{"compound": "Cd4MgS8Zn3", "space_group": "P3m1", "method": "hybrid DFT (HSE06)", "theoretical smallest direct gap [eV]": 2.391}
{"compound": "Ca2GeP2", "space_group": "Cmc21", "method": "hybrid DFT (HSE06)", "theoretical smallest direct gap [eV]": 1.152}